Computed values

DFT-PBEsol run on hafnium diantimonide (HfSb₂) in P4/nmm finished: enthalpy of formation = -0.4 eV per atom
DFT-PBEsol run on tin monoarsenide (SnAs) in P6₃/mmc (remark: doubtful) finished: average band velocity magnitude at EF = 9.566 10⁵ m/s
HISS run on cadmium tetraphosphide (CdP₄) in P2₁/c finished: calculated lowest direct bandgap = 1.460 eV [experiment: band gap = 1.15 eV (monoclinic, polycrystal, thermal gap from electrical measurements, resistivity and Hall constant)]
DFT-PBEsol run on KLi₂BiS₄ in I4̄2m finished: bulk elastic modulus = 26 GPa
PET-MAD-S 1.6 (machine-learned potential) run on RuPt₂CuAl₂ in P4̄m2 finished: bulk elastic modulus = 153 GPa
CHGNet 0.3.0 (machine-learned potential) run on TiNbMo2O6 in R3 (remark: doubtful: it relaxed to a cell whose proportions differ from the given one's by over 8%) finished: bulk elastic modulus = 146 GPa
r²SCAN+D3(BJ)-ATM run on Sc₂In₂YN₅ in R3m finished: enthalpy of formation = -1.3 eV per atom
DFT-r2SCAN run on BaMgO₂ in P4/nmm finished: lowest optical phonon frequency at Γ (imaginary shown as negative) = 81.80 1/cm, mean high-frequency relative permittivity = 3.693, mean long-wavelength refractive index = 1.922, ne − no = 0.050